{"compound": "orthorhombic Ba₃Al₂Si₂ (010)", "space_group": "Immm", "system": "12.5 Å slab", "method": "PBEsol", "average distance from each atom to its closest neighbor [Å]": 2.896, "extent of the slab's atomic coordinates along the surface normal [Å]": 10.10, "shortest interatomic contact [Å]": 2.499}
{"compound": "triclinic MnS₂ (manganese disulfide)", "space_group": "P1̄", "system": "2D form, number of layers: 1", "method": "r²SCAN+D3(BJ)", "ΔE_f [eV atom⁻¹]": -0.49}
{"compound": "tetragonal LaRu₂P₂ (101)", "space_group": "I4/mmm", "system": "3.8 Å slab", "method": "PBEsol", "average distance from each atom to its closest neighbor [Å]": 2.418, "extent of the slab's atomic coordinates along the surface normal [Å]": 2.408, "shortest interatomic contact [Å]": 2.267}
{"compound": "tetragonal Ti₂AgCu (110)", "space_group": "P4mm", "system": "6.7 Å slab", "method": "PBEsol", "work function [eV]": 4.33}